Calculated properties

Formula & Space group & Functional & min. optical phonon freq. at Γ (imag. as negative) [cm^-1] \\
\hline
Y$_{5}$ScN$_{6}$ & C2/m & DFT-PBEsol & 113.0 \\